DFT results

Task: estimate the r2SCAN result for K<sub>3</sub>Ag<sub>3</sub>As<sub>2</sub> in R-3m.
Answer: elastic modulus C<sub>44</sub> 13.27 GPa, Poisson's ratio ν<sub>H</sub> in the Hill approximation 0.303, polycrystalline P-wave velocity 3.100 km/s, transverse wave speed c<sub>T</sub> in a polycrystalline solid 1.649 km/s and Debye characteristic temperature from elastic data 181.4 K

Task: estimate the r2SCAN result for Hf substituting for Y in cubic Laves phase YCo2 in Fd-3m (1 in 8).
Answer: substitution energy E<sub>sub</sub> -0.28 eV